compound  symmetry  system  functional  local magnetic moment on Sn in the most stable configuration [μB]  relaxation volume in the lowest-energy state [Å³]  minimum Sn-Zr distance in the ground state [Å]
Zr  P63/mmc  Sn migration by the vacancy mechanism, on Zr's site, paired with a vacancy of Zr  r²SCAN  0  -13.8  3.11